DFT results

4H-SiC, phosphorus-boron pair (PC–BC), 4H polytype, charge +1, spin 1/2, on the quasi-cubic site of C and the quasi-cubic site of C, about C1 symmetry, nucleus: Si with 3 C at 1.88 to 1.89 Å and 1 B at 1.94 Å, 1.94 Å from the atom with the most spin, mean of 2 alike by r2SCAN on HSE06 geometries (remark: the isotropic part lacks core polarization) -> isotropic hyperfine interaction with the ²⁹Si nucleus 18.4 MHz, b(²⁹Si) (A∥ = a + 2b) 0.48 MHz
Si, zinc-selenium pair (ZnSi–SeSi), charge +1, spin 1/2, about Cs symmetry, nucleus: Si with 4 Si at 2.35 to 2.36 Å, 3.8 Å from the atom with the most spin, mean of 2 alike, the lower in isotropic coupling's size of 2 such by HSE06 (remark: probably depends on the cell's size; the isotropic part lacks core polarization) -> isotropic hyperfine interaction with the ²⁹Si nucleus -3.57 MHz, b(²⁹Si) (A∥ = a + 2b) -2.46 MHz